Calculated properties

Within r²SCAN+rVV10, orthorhombic Tl3US4 (Cmmm) is found to have a nearest-neighbour U–S distance of 2.52 angstrom and a nearest-neighbour Tl–S distance of 3.06 angstrom. tetragonal GaSnS2 (I4/mcm) was studied in DFT-r2SCAN, where its nearest-neighbour Ga–S distance equals 2.32 angstrom and its nearest-neighbour Sn–S distance equals 2.97 angstrom.